compound	space group	system	functional	remark	result
Al1 Fe8 Ti3	R3m, rhombohedral	neutral missing iron atom (VFe) (site 2 of 4), 36-atom cell	MS0	doubtful	spin polarisation near the Fermi level -1.50 %; total spin moment per cell 31.02 Bohr magnetons; maximum spin magnetic moment on a single atom 1.912 Bohr magnetons
Cr1 Rh3(111) slab	Pm-3m, cubic	4.3 Å film	LDA (VWN)	-	spin polarisation near the Fermi level 38.51 %; maximum spin magnetic moment on a single atom 2.207 Bohr magnetons
CoNi3Cu2	Pmn21	(100) surface, 3.7 Å film	PBEsol	doubtful	spin polarisation near the Fermi level -66.12 %
Cu2 Ir1 Mg3	P-3m1, trigonal	iron substituting for copper (FeCu) (site 3 of 3), 1 in 12	HSE06	-	spin polarisation near the Fermi level -2.94 %; total spin moment per cell 3.403 Bohr magnetons; maximum spin magnetic moment on a single atom 3.309 Bohr magnetons